First-principles data

crystal	symmetry	system	functional	remark	harmonic wavenumber shift Δν for ¹⁵N-for-¹⁴N substitution at the defect's nitrogen atom [cm⁻¹]	¹⁶O → ¹⁸O isotope shift of the harmonic frequency for a nearby O atom [cm⁻¹]
rutile GeO2	P42/mnm	N on O's site, charge -1, C2v symmetry, local vibrational mode: the only one	DFT-r2SCAN	its lab check passed, but had no case like this	-28.0	-3.9